tantalum(III) nitride [P-6m2], Cd substitutional on Ta | r2SCAN (remark: not checked against measurements; a structure wasn't relaxed in its final electronic state) | dissolution energy of Cd with elemental bulk Cd and Ta as reference states: 5.56 eV